wurtzite AlN (P63mc), Be on Al's site, charge 0, spin 1/2, about C3v symmetry, nucleus: Al with 4 N at 1.88 to 1.91 Å, 3.75 Å from the atom with the most spin, mean of 6 alike by r2SCAN on HSE06 geometries (remark: the isotropic part lacks core polarization) → ²⁷Al isotropic hyperfine coupling constant -1.19 MHz, b(²⁷Al) = (A_∥ − A_iso)/2 0.34 MHz
α-aluminum(III) oxide, Ca_Al–F_O complex, charge -1, spin 1/2, about C1 symmetry, nucleus: Al with 5 O at 1.81 to 2.04 Å, 2.72 Å from the atom with the most spin by DD-PBE0 on HSE06 geometries (remark: this charge is never the stable one; the isotropic part lacks core polarization) → ²⁷Al isotropic hyperfine coupling constant 131 MHz, b(²⁷Al) = (A_∥ − A_iso)/2 8.49 MHz